Calculated properties

Cr in an interstitial position in fluorite CaF<sub>2</sub> was studied in DFT (r2SCAN) (remark: a lower state may be missing), where its unpaired electrons (charge -4) equals 4, its local moment on the Cr atom (charge +4, in its PAW sphere) equals 1.92 μB, its local moment on the Cr atom (charge +3, in its PAW sphere) equals 2.65 μB, its local moment on the Cr atom (charge +2, in its PAW sphere) equals 3.40 μB, its local moment on the Cr atom (charge +1, in its PAW sphere) equals 4.03 μB and its local moment on the Cr atom (charge -1, in its PAW sphere) equals 3.84 μB.